Computed values

crystal	symmetry	functional	net spin moment [μ_B/atom]
sodium manganese trichloride	R-3, no. 148	DFT (LDA)	1.00